Simulation summary

With r²SCAN, we obtain for the (110) facet of triclinic La5Al3Ti3O18 [P-1, triclinic] a specific surface energy of 1.35 J/m2.